DFT results

Compound, Space group, Method, Debye temperature ΘD from the average sound velocity [K]
Br4 Cl2 K1 Li1 Te1, C2, DFT-PBEsol, 130.6